DFT results

crystal, symmetry, functional, remark, highest zone-center phonon [cm⁻¹]
Au₃Sn₂In, P6̄m2, GGA-PBEsol, without LO-TO splitting, 150